Compound, Symmetry, Case, Theory, Result, observed
PbPo, Fm-3m, "(110) surface, 13.9 Å film", TASK, valence band maximum below the vacuum level 4.64 eV, -
brookite TiO2, Pbca, "(010) surface, 4.6 Å film", Buckingham (force field), surface energy per unit area 2.11 J/m^2, "TiO2 (brookite, Pbca): mean surface energy = 1 J/m² (calorimetry)"
BaRa2Al3Si3H3, No. 146, -, r²SCAN, hole conductivity effective mass (directional harmonic mean) 1.198 m_e; median optical excitation energy 3.084 eV; mixing enthalpy with respect to P3m1 RaAlSiH and P3m1 BaAlSiH 2.039 meV/atom, -
GdPdAl, No. 189, "(10-10)-oriented surface, 18.5 Å film", PET-OMat-S (machine-learned potential), surface energy per unit area 1.06 J/m^2, -